Calculated properties

Calculations on the reaction Ni(iPr-amd)2* → Ni(iPr-amd)* + iPr-amd* on Al/Ni-terminated NiAl(110) precovered with 0.6 iPr-amd per nm² (1.64 nm² cell, iPr-amd: N,N'-diisopropylacetamidinate) with harmonic transition-state theory on rev-vdW-DF2 (remark: this method missed its lab check on clean surfaces' barriers; the layer rearranges into a higher form than its reference, and a lower one may exist; the barrier may be far too high, as the path may not begin at the reactant's lowest pose; the barrier may be far too high, as the top wasn't joined to the reactant; no saddle, as the path falls straight to the products; may be too fast, as any rise to the separated fragments isn't counted) yield a log10 of the rate constant of the forward reaction in s⁻¹ at 200 °C of 2.7, a log10 of the rate constant of the forward reaction in s⁻¹ at 300 °C of 4.3 and a log10 of the rate constant of the forward reaction in s⁻¹ at 400 °C of 5.5.

With PBEsol on rescaled r2SCAN geometries, we obtain for an excess oxygen atom in a-W<sub>39</sub>Si<sub>23</sub>N<sub>38</sub> (one amorphous cell, bottleneck saddle of the minimum-barrier percolation path, Si 1.78 Å, Si 1.89 Å, W 2.44 Å nearby, zero-point energy excluded) (remark: not checked against measurements; for H in metallic glasses such barriers are mostly above the measured ones; a learned potential made the glass) a permeability activation energy E<sub>Φ</sub> per atom referenced to ³O<sub>2</sub>(g) of -0.99 eV and a diffusion energy barrier of 3.18 eV.

With r2SCAN+rVV10 on r2SCAN geometries, we obtain for one impact of a neutral 25 eV Ne atom on fluorinated monoclinic HfO<sub>2</sub>(-111) with 18.3 × 10¹⁴ F atoms/cm² (normal-incidence trajectory, lateral offset 1.14 Å from F (1.0 Å above top) and 1.30 Å from Hf (0.5 Å below top), T = 0 K, evaluated when the force on the projectile is greatest) (remark: not checked against measurements; one trajectory, not a mean) a potential energy change ΔE<sub>pot</sub> from the resting slab and far-off projectile of 5.50 eV.

With r2SCAN+rVV10, we obtain for the etch step HCl(g) → Cl (on 1 In) + H (on 1 O) (HCl splitting its H-Cl bond, starting over In and O) on F-terminated bixbyite In<sub>2</sub>O<sub>3</sub>(111) (10.1 F nm⁻²) (cell area 1.78 nm²) (remark: not checked against measurements; the surface has many forms, and lower ones may exist) an adsorption energy of the unreacted molecule (negative = exothermic) of -0.47 eV and an energy of the product relative to the separated reactants of -0.92 eV.

Calculations on interstitial argon (Ar<sub>i</sub>) diffusion in RuSi in Pm-3m (in its equilibrium configuration Ar kicks out a host Si atom and occupies its site) with r2SCAN+rVV10 + harmonic transition-state theory on rescaled r2SCAN geometries and vibrations (remark: not checked against measurements; the small cell strains the interstitial, raising its energy; the small cell strains the saddle, raising its energy; most of the impurity would be trapped at vacancies, so a measured diffusivity would be lower) yield a common logarithm of the diffusion constant in m² s⁻¹ at 100 °C of -29.1, a common logarithm of the diffusion constant in m² s⁻¹ at 400 °C of -19.6, a common logarithm of the diffusion constant in m² s⁻¹ at 800 °C of -15.2, an apparent activation energy of the diffusion coefficient at 400 °C of 1.58 eV and a common logarithm of the diffusion frequency factor D₀ in m²/s at 400 °C of -7.8.

Calculations on dissolved Bi in Mo3Al in Pm-3n (rich limits set by the pure elements or spontaneous vacancies, ignoring other compounds) with r²SCAN (remark: this method missed its lab check; this route is in doubt) yield an activation energy for Mo-vacancy-mediated diffusion at equilibrium under Mo-rich conditions, referenced to the most stable site of 7.64 eV and an equilibrium activation energy Q for diffusion via Mo vacancies in the Al-rich limit, measured from its lowest-energy site of 5.93 eV.

Calculations on a single Mo adatom on the Al_0.75Ru_0.25 top layer of Al(111) with PBEsol (remark: the same calculation in r2SCAN+rVV10 missed its lab check on metal adatoms; a lower site may have been missed; the adatom is metastable, as it's lower once it enters or rearranges the surface; the adatom is partly embedded, or the surface buckles under it; functionals disagree on its spin; the added element's arrangement is assumed) yield an E<sub>ad</sub>, free-atom reference (negative for exothermic adsorption) of -5.331 eV.

With RPBE-D3//r2SCAN+rVV10, we obtain for ZnEt2 adsorbed on Ge(111), with one Cl on each top Ge atom (associative (non-dissociative) adsorption at 0.80 nm⁻²) (remark: not checked against measurements; at best metastable, as a reacted form is lower in r2SCAN+rVV10) a ΔE<sub>ads</sub> (negative means binding) of -0.35 eV.

Calculations on a V_O–Cl complex near the o-Hf<sub>0.5</sub>Zr<sub>0.5</sub>O<sub>2</sub>(100)/a-Al<sub>2</sub>O<sub>3</sub> interface (0.0 Å deep in a-Al<sub>2</sub>O<sub>3</sub>, measured from interface 1) with r²SCAN (remark: one site in one model; not checked against measurements) yield a Cl binding energy at fixed charge state q = +1 (free-atom reference, positive = bound) of 3.03 eV, a Cl binding energy at fixed charge state q = 0 (free-atom reference, positive = bound) of 2.36 eV, a Cl binding energy at fixed charge state q = -1 (free-atom reference, positive = bound) of 2.55 eV and a binding energy (positive if bound) relative to a free Cl atom (Fermi level at the CBM of orthorhombic Hf0.5Zr0.5O2) of 2.50 eV.

Calculations on the dissociation of adsorbed HI into adsorbed H and I on Mo(110) with 6.2 preadsorbed Br atoms per nm² (A = 1.12 nm²) with harmonic transition-state theory on optB88-vdW//rev-vdW-DF2 (remark: the same calculation in rev-vdW-DF2 missed its lab check on clean surfaces' barriers; any barrier to entering the layer is left out; the saddle is mainly another motion than the bond's breaking) yield a log10(s<sub>r</sub>) at 300 °C, with s<sub>r</sub> the reactive sticking coefficient without blocking by the layer of 0.0.

With r2SCAN+rVV10//rev-vdW-DF2, we obtain for the reaction Pt(CO)* → Pt* + CO* on Si-terminated PtSi(011) (axes b < a < c) precovered with 12.7 Pt per nm² (A = 1.58 nm²) (remark: the same calculation in rev-vdW-DF2 missed its lab check on clean surfaces' barriers; the layer has a lower arrangement that the search missed; the barrier may be too high, as the path starts above the reactants' lowest state; the surface itself rearranges; counts from the reactant's rearranged layer; the top may be too high, as its layer is in a higher form than the reactant's; the layer is metastable) a transition-state destabilization relative to the clean surface, both energies referenced to the gas (positive = less stable) of -1.01 eV.

With LC-ωPBE-D3(BJ)/SMD//B3LYP-D4, we obtain for hydrolytic cleavage of the silicon–germanium bond of the SiGe model compound Si(GeH<sub>3</sub>)(OH)<sub>2</sub>-GeH<sub>3</sub> by H2O in an aqueous medium (no additional explicit H2O molecules, 1 mol/L etchant, direct route without an adduct) (remark: this method missed its lab check; the change with temperature is unreliable; ωB97M-V's barriers for Ge and SiGe are far above those from measured etch rates) a log10 k (Eyring, per bond, k in s⁻¹, 80 °C, pure water) of -9.1 and a log10 k (Eyring, per bond, k in s⁻¹, 160 °C, pure water) of -5.8.